First-principles data

DFT-r2SCAN predicts that AgInSeTe in I2₁2₁2₁, orthorhombic has a calculated smallest direct gap of 0.464 eV.
DD-r2SCANH gives Tl₂ZrCl₄IBr in Cm, monoclinic (+4.5% biaxial strain in the (001) plane, other dimensions held) a calculated smallest direct gap of 4.855 eV.
DFT-HSE06 gives Na₂Be₂PAs in P-6m2, hexagonal a calculated smallest direct gap of 2.229 eV.
DD-r2SCANH predicts that K₂InBiCl₆ in R3, rhombohedral (+2.25% shear strain between [11-20] and [0001]) has a calculated smallest direct gap of 4.145 eV.
DFT-HSE06 predicts that 2H-YCuO₂ in P6₃/mmc, hexagonal (+1.6% uniaxial strain along [0001], other dimensions held) has a calculated smallest direct gap of 4.111 eV, an energy relative to the unstrained cell of 3.413 meV/atom and a uniaxial stress, positive in tension of 4.412 GPa.
CAM-B3LYP predicts that Pb₂GeSe₂Te in P3m1, trigonal (on the lattice of Pb2SnSe2Te) (remark: doubtful: it relaxed to a cell whose proportions differ from the given one's by over 8%) has a calculated smallest direct gap of 3.694 eV.
DFT-HSE06 gives RhBiSe in P213 (on the lattice of RhSbSe) a calculated smallest direct gap of 1.092 eV.
DFT-HSE06 predicts that InGaAl₂P₄ in Amm2, orthorhombic (-0.5% biaxial strain in the (001) plane) has a calculated smallest direct gap of 2.206 eV.
DFT-PBEsol gives Be₂ZnSe₃ in Cc, monoclinic (+3.6% biaxial strain in the (001) plane, other dimensions held) a calculated smallest direct gap of 2.418 eV.
EV93 gives SrCa₃O₄ in Pm-3m, cubic (+3% biaxial strain in the (001) plane) a calculated smallest direct gap of 3.515 eV.
DFT-r2SCAN gives K4Na2PBi in P-6m2 a calculated smallest direct gap of 0.407 eV.
GW (G₀W₀@HSE06) predicts that GaPOS3 in P1 (+2.4% uniaxial strain along [001]) has a calculated smallest direct gap of 5.310 eV.
DFT-r2SCAN predicts that Pb₂Sn₃HgSe₆ in Cm, monoclinic has a calculated smallest direct gap of 0.708 eV.
DFT-HSE06 gives zincite (ZnO) (+2.4% biaxial strain in the (10-10) plane, other dimensions held) a calculated smallest direct gap of 2.353 eV, an energy relative to the unstrained cell of 13.18 meV/atom and a mean in-plane stress, positive in tension of 7.027 GPa. Experiment gives unstrained ZnO (P63mc) a band gap of 3.2 eV (300 K).
B3PW91 predicts that KNaCu₂Se₂ in P-3m1, trigonal has a calculated smallest direct gap of 1.581 eV.
evGW0@r2SCAN gives HfGeO4 in Cmmm (+3% biaxial strain in the (001) plane) a calculated smallest direct gap of 3.751 eV.